crystal, space group, system, functional, remark, E_vac − E_VBM [eV]
trigonal Sr3P2, "P-3m1, trigonal", "(10-10)-oriented surface, 13.2 Å film", hybrid DFT (HSE06), -, 3.66
trigonal Si4CGe3, "P3m1, trigonal", "(11-20)-oriented surface, 7.4 Å film", vdW-DF2, -, 5.17
ZrSnS4, -, two-dimensional (2D) nanosheet, DFT-PBEsol, -, 6.52
orthorhombic SrZnOTe, "Cmc2_1, orthorhombic", "(100)-oriented surface, 8.5 Å film", DFT (r2SCAN), -, 5.04
orthorhombic Cu2SiS3, "Cmc2_1, orthorhombic", "(100)-oriented surface, 10.8 Å film", DFT-PBEsol, -, 5.17
orthorhombic ScTeI, "Pmmn, orthorhombic", "two-dimensional (2D) nanosheet, 2 layers", mTASK, -, 5.53
rhombohedral BaBiO3, "R-3, rhombohedral", "(10-10)-oriented surface, 7.1 Å film", vdW-DF3-opt2, -, 5.25
PbCd2STe2, P3m1, "(11-20) surface, 7.0 Å film", sX-LDA, -, 5.51
rhombohedral Ga3AlN2P2, "R3m, rhombohedral", "(11-20)-oriented surface, 3.5 Å film", hybrid DFT (HSE06), -, 6.38
tetragonal Na2CdGeO4, "I-4, tetragonal", "(100)-oriented surface, 12.8 Å film", DFT-PBEsol, -, 5.93
MgZn4Se4Te, Imm2, "(010) surface, 4.1 Å film", r2SCAN+D3(BJ)-ATM, -, 5.72
monoclinic SrAgBiSe3, "P2_1/m, monoclinic", "(010)-oriented surface, 10.4 Å film", HLE17, -, 6.69
ilmenite-type ZnSnO3, R-3, "(0001) surface, 14.0 Å film", DFT-PBEsol, -, 6.93
ScInAl2N4, P3m1, "(11-20) surface, 6.6 Å film", DFT-PBEsol, -, 4.95
tetragonal MgAc2O4, "I4/mmm, tetragonal", "(100)-oriented surface, 3.9 Å film", DFT (r2SCAN), -, 4.25
AlSiP3, Pnma, "(001) surface, 12.1 Å film", HSE12s, -, 5.51
SiC, -, "P substituting for Si in a sheet, 4.17% P", WC, -, 3.10
ScOCl, Pmmn, "sheet, 3 layers", HSE06+D3, -, 9.31
monoclinic Ba2CdB2O6, "C2/m, monoclinic", "(100)-oriented surface, 8.5 Å film", vdW-DF-cx, -, 4.27
tetragonal Li4UO5, "I4/m, tetragonal", "(110)-oriented surface, 4.7 Å film", DFT (r2SCAN), -, 5.45
monoclinic Tl2TeCl2Br4, "C2/m, monoclinic", "(110)-oriented surface, 11.9 Å film", WC, -, 6.56
trigonal Rb2NaIrCl6, "P-3m1, trigonal", "(11-20)-oriented surface, 10.5 Å film", DFT-PBEsol, -, 5.24
SrSnS3, R-3, "(11-20) surface, 10.2 Å film", MS0, -, 6.05
InGa5Te3Se3, -, "neutral Se monovacancy (site 1 of 3) in a sheet, 36-atom cell", DFT-PBEsol, doubtful, 5.07